Relaxed structures from a DFT study of SiH3SiHSiH3 adsorbed on Si-terminated tetragonal WSi2(112) precovered with 18.5 W per nm²

They can include metastable forms and reference structures, such as a clean host or a free molecule. Learned potentials proposed many of the starting structures, and made any amorphous part.

A slab (H7Si63W47), relaxed in rev-vdW-DF2 with the first 48 atoms held:
117
Lattice="12.8777 0 0 -3.2607 9.6582 0 0 0 27.5" pbc="T T F"
Si 3.079 3.092 6
Si 9.518 3.092 6
Si -0.154 6.311 6
Si 6.285 6.311 6
Si 3.051 9.531 6
Si 9.49 9.531 6
Si 5.51 2.3 6.67
Si 11.949 2.3 6.67
Si 2.276 5.519 6.67
Si 8.715 5.519 6.67
Si -0.957 8.739 6.67
Si 5.482 8.739 6.67
W 1.479 1.485 7.322
W 7.918 1.485 7.322
W 4.685 4.705 7.322
W 11.124 4.705 7.322
W 1.451 7.924 7.322
W 7.89 7.924 7.322
Si 3.887 0.671 7.973
Si 10.326 0.671 7.973
Si 0.654 3.89 7.973
Si 7.093 3.89 7.973
Si 3.86 7.109 7.973
Si 10.299 7.109 7.973
Si 3.085 3.098 8.643
Si 9.524 3.098 8.643
Si -0.148 6.317 8.643
Si 6.29 6.317 8.643
Si 3.057 9.537 8.643
Si 9.496 9.537 8.643
W 5.493 2.283 9.294
W 11.932 2.283 9.294
W 2.26 5.503 9.294
W 8.699 5.503 9.294
W -0.973 8.722 9.294
W 5.465 8.722 9.294
Si 1.462 1.468 9.946
Si 7.901 1.468 9.946
Si 4.668 4.688 9.946
Si 11.107 4.688 9.946
Si 1.435 7.907 9.946
Si 7.874 7.907 9.946
Si 3.893 0.676 10.616
Si 10.332 0.676 10.616
Si 0.66 3.896 10.616
Si 7.099 3.896 10.616
Si 3.866 7.115 10.616
Si 10.304 7.115 10.616
W 3.066 3.081 11.3
W 9.514 3.077 11.281
W -0.158 6.307 11.3
W 6.27 6.306 11.271
W 3.049 9.516 11.3
W 9.476 9.54 11.304
Si 5.498 2.278 11.91
Si 8.715 5.523 11.865
Si 5.448 8.697 11.948
Si 11.916 2.276 11.972
Si 2.245 5.476 11.972
Si -0.981 8.732 11.951
Si 1.453 1.493 12.636
Si 7.921 1.453 12.61
Si 4.678 4.689 12.577
Si 11.114 4.699 12.55
Si 1.463 7.916 12.575
Si 7.883 7.916 12.567
W 3.916 0.668 13.207
W 7.125 3.921 13.154
W 10.291 7.155 13.221
W 10.309 0.666 13.261
W 0.652 3.898 13.303
W 3.853 7.075 13.273
Si -0.124 6.292 13.898
Si 6.26 6.301 13.931
Si 9.474 3.022 13.972
Si 3.091 3.081 13.969
Si 3.077 9.508 13.989
Si 9.432 9.558 13.964
Si 8.683 5.606 14.374
Si 5.775 2.341 14.526
Si 5.425 8.628 14.611
Si -0.92 8.903 14.684
Si 11.924 2.372 14.769
Si 2.128 5.411 14.846
W 10.982 4.745 15.089
W 4.859 4.641 15.179
W 7.827 7.826 15.204
W 1.46 8.028 15.153
W 1.412 1.601 15.269
W 7.973 1.313 15.379
W 3.959 1.259 15.918
W 10.545 0.572 16.031
W 7.738 3.848 15.99
W 3.787 6.902 16.18
W -0.943 6.854 16.277
W 0.351 4.066 16.445
W -2.86 8.826 16.431
W 6.483 6.108 16.747
W 10.149 3.054 16.847
W 3.087 3.734 16.801
W 9.151 6.101 16.774
W 2.948 9.527 16.805
W 5.473 8.555 17.076
W 5.782 2.594 17.176
W -0.271 1.42 17.336
W 1.396 6.315 17.297
W -0.238 9.031 17.281
H 10.231 3.489 18.572
Si -0.845 3.574 18.658
Si 1.609 4.244 18.821
H 5.725 2.662 19.016
H -0.448 2.03 19.148
Si 4.095 3.293 19.139
H 1.471 5.912 19.15
H 3.651 2.143 19.986
H -1.12 4.205 19.983
H 4.46 4.425 20.05

A slab (H7Si63W47), relaxed in rev-vdW-DF2 with the first 48 atoms held:
117
Lattice="12.8777 0 0 -3.2607 9.6582 0 0 0 27.5" pbc="T T F"
Si 3.079 3.092 6
Si 9.518 3.092 6
Si -0.154 6.311 6
Si 6.285 6.311 6
Si 3.051 9.531 6
Si 9.49 9.531 6
Si 5.51 2.3 6.67
Si 11.949 2.3 6.67
Si 2.276 5.519 6.67
Si 8.715 5.519 6.67
Si -0.957 8.739 6.67
Si 5.482 8.739 6.67
W 1.479 1.485 7.322
W 7.918 1.485 7.322
W 4.685 4.705 7.322
W 11.124 4.705 7.322
W 1.451 7.924 7.322
W 7.89 7.924 7.322
Si 3.887 0.671 7.973
Si 10.326 0.671 7.973
Si 0.654 3.89 7.973
Si 7.093 3.89 7.973
Si 3.86 7.109 7.973
Si 10.299 7.109 7.973
Si 3.085 3.098 8.643
Si 9.524 3.098 8.643
Si -0.148 6.317 8.643
Si 6.29 6.317 8.643
Si 3.057 9.537 8.643
Si 9.496 9.537 8.643
W 5.493 2.283 9.294
W 11.932 2.283 9.294
W 2.26 5.503 9.294
W 8.699 5.503 9.294
W -0.973 8.722 9.294
W 5.465 8.722 9.294
Si 1.462 1.468 9.946
Si 7.901 1.468 9.946
Si 4.668 4.688 9.946
Si 11.107 4.688 9.946
Si 1.435 7.907 9.946
Si 7.874 7.907 9.946
Si 3.893 0.676 10.616
Si 10.332 0.676 10.616
Si 0.66 3.896 10.616
Si 7.099 3.896 10.616
Si 3.866 7.115 10.616
Si 10.304 7.115 10.616
W 3.073 3.086 11.303
W 9.506 3.084 11.269
W -0.16 6.31 11.303
W 6.267 6.306 11.276
W 3.047 9.514 11.283
W 9.481 9.531 11.301
Si 5.498 2.27 11.924
Si 8.706 5.519 11.876
Si 5.439 8.699 11.946
Si 11.916 2.283 11.961
Si 2.249 5.478 11.972
Si -0.981 8.727 11.956
Si 1.455 1.496 12.612
Si 7.928 1.451 12.569
Si 4.681 4.692 12.595
Si 11.11 4.707 12.552
Si 1.457 7.929 12.587
Si 7.874 7.918 12.571
W 3.905 0.674 13.211
W 7.118 3.919 13.19
W 10.286 7.146 13.239
W 10.326 0.67 13.254
W 0.642 3.897 13.273
W 3.846 7.068 13.294
Si 9.488 3.057 13.925
Si -0.124 6.269 13.914
Si 6.255 6.31 13.943
Si 9.416 9.557 13.931
Si 3.076 3.093 13.967
Si 3.065 9.522 14.017
Si 8.639 5.606 14.402
Si 5.772 2.324 14.564
Si 5.437 8.646 14.607
Si 11.838 2.373 14.735
Si -0.91 8.891 14.658
Si 2.161 5.456 14.793
W 8.033 1.369 15.144
W 10.951 4.777 15.113
W 1.374 1.597 15.217
W 4.851 4.66 15.215
W 7.841 7.865 15.213
W 1.444 8.034 15.177
W 3.88 1.358 15.95
W 10.544 0.612 16.14
W 7.773 3.833 16.068
W 3.778 6.92 16.233
W 0.388 4.021 16.289
W -0.888 6.87 16.302
W -2.828 8.946 16.412
W 6.565 6.1 16.727
W 9.257 6.174 16.745
W 2.966 3.849 16.798
W 10.348 2.982 16.968
W 2.899 9.479 17.006
W 5.808 2.524 17.143
W 5.492 8.597 17.079
W -0.24 1.682 17.376
W 1.489 6.365 17.39
W -0.24 9.08 17.356
Si 8.208 1.471 17.71
H 9.319 2.496 18.513
H 3.052 4.443 18.524
Si 1.684 8.468 18.963
Si 4.478 3.557 19.052
H 0.088 9.169 19.147
H 1.664 6.714 19.174
H 4.909 4.815 19.756
H 3.768 2.731 20.088
H 1.896 8.604 20.437
